* Sr4Hf3TiO12 (P-1): hybrid DFT (HSE06) theoretical widest gap near the Fermi level 4.297 eV, theoretical gap between filled and empty levels 4.297 eV
* Ta3WS6Te2 (P1): HSE06+D3(BJ) (remark: doubtful: the cell's symmetry or starting geometry may have kept it from a lower structure) density of states within about 0.4 eV of the Fermi level 0.335 states/eV per atom